Calculated properties

| compound | case | functional | remark | result |
|---|---|---|---|---|
| β-Si3N4 (10-10) slab, initially bare and then modified by exchanging 2 N for 3 O (6.0 per nm²) | recoil ejection of SiO3 from the surface, kick along the outward normal to the group SiO3 as a whole with ligands that it shared with its neighbours, which has 1 Si-O and 3 O-Si bonds to the surface and whose Si lies 2.42 Å below the highest atom, 1.32 nm² cell at 0 K, one trajectory after a recoil of 29.67 eV, the departing fragment being the kicked atoms with any ligands that hung on them, less any that have broken away | r²SCAN molecular dynamics | - | magnetization inside the outgoing fragment's atomic spheres at 78.81 fs 0.01 Bohr magnetons; magnetization inside the outgoing fragment's atomic spheres at 117.92 fs 0.35 Bohr magnetons; magnetization inside the outgoing fragment's atomic spheres at 119.51 fs 0.30 Bohr magnetons; magnetization inside the outgoing fragment's atomic spheres at 127.41 fs 0.16 Bohr magnetons; magnetization inside the outgoing fragment's atomic spheres at 164.07 fs 0.00 Bohr magnetons |
| reconstructed bare monoclinic HfO2(001) with 2.8 nm⁻² of O sites then each taken by 2 F | recoil ejection of HfF2 from the surface, one trajectory at a recoil energy of 21.6 eV, collective outward-normal kick to HfF2 including bridging ligands, 4 Hf-O and 2 F-Hf surface bonds, Hf 1.21 Å below the highest atom, 1.06 nm² cell, 0 K, departing species defined as the kicked atoms and any ligands hanging on them, excluding any that split off | r²SCAN molecular dynamics | - | magnetization inside the outgoing fragment's atomic spheres at 13.4 fs 0.00 Bohr magnetons; magnetization inside the outgoing fragment's atomic spheres at 24.27 fs 0.00 Bohr magnetons; magnetization inside the outgoing fragment's atomic spheres at 38.31 fs 0.00 Bohr magnetons; magnetization inside the outgoing fragment's atomic spheres at 55.64 fs 0.00 Bohr magnetons; magnetization inside the outgoing fragment's atomic spheres at 73.23 fs 0.00 Bohr magnetons; magnetization inside the outgoing fragment's atomic spheres at 92.89 fs 0.00 Bohr magnetons |
| initially clean W(110) surface with O at a coverage of 4.7 × 10¹⁴ cm⁻² | recoil ejection of WO from the surface, outward-normal kick to the whole WO group incl. shared ligands, 10 W-W, 1 W-O and 2 O-W bonds to the surface, W 1.15 Å below the highest atom, 0.85 nm² cell, 0 K, single trajectory at 16.07 eV recoil, departing fragment = kicked atoms plus ligands still attached, minus any that broke away | r²SCAN molecular dynamics | - | magnetization inside the outgoing fragment's atomic spheres at 133.54 fs 4.17 Bohr magnetons; magnetization inside the outgoing fragment's atomic spheres at 166.64 fs 4.34 Bohr magnetons; magnetization inside the outgoing fragment's atomic spheres at 207.06 fs 4.51 Bohr magnetons |
| amorphous InGaZnO4 bearing OH, reconstructed and then loaded with 5.2 HF per square nanometre | recoil ejection of Zn(OH2) from the surface, 14.45 eV kick of the Zn(OH2) group as a whole away from the surface along its normal, attached through 2 Zn-O and 2 Zn-F bonds, Zn 2.09 Å below the topmost atom, 1.16 nm² cell at 0 K, one trajectory, fragment = kicked atoms with any co-departing ligands, minus dropped ones | r²SCAN molecular dynamics | may be off, as the trajectory didn't conserve energy well; a learned potential made the glass | magnetization inside the outgoing fragment's atomic spheres at 94.3 fs 0.17 Bohr magnetons; magnetization inside the outgoing fragment's atomic spheres at 126.86 fs 0.25 Bohr magnetons; magnetization inside the outgoing fragment's atomic spheres at 177.81 fs 0.28 Bohr magnetons; magnetization inside the outgoing fragment's atomic spheres at 235.62 fs 0.36 Bohr magnetons |